Computed values

Crystal & Case & Method & Remark & Ga-N distance at the transition state (a bond that the reaction breaks, shortest of 3) [Å] & Ga-N distance at the transition state (a bond that the reaction breaks, longest of 3) [Å] \\
\hline
bare GaN(10-10) & etch step (*N)2(*NH)GaCl → the surface without it + GaCl(g) (GaCl leaving; once the site has reacted with 1 HCl), 0.99 nm² cell & r²SCAN+rVV10 & it's only for a move to another site; the saddle covers only part of the step; the saddle may be that of another motion & 2.11 & 5.14 \\